Computed values

rev-vdW-DF2 on r²SCAN+rVV10 geometries run on Ir adatom on free-standing 1H-phase MoS2 monolayer with three missing S columns about a single ring (remark: the same calculation in r2SCAN+rVV10 missed its lab check) finished: adsorption energy at the most stable site, relative to the isolated atom (positive = bound) = 7.34 eV, energy at the most stable site relative to an adatom on the pristine sheet = -3.88 eV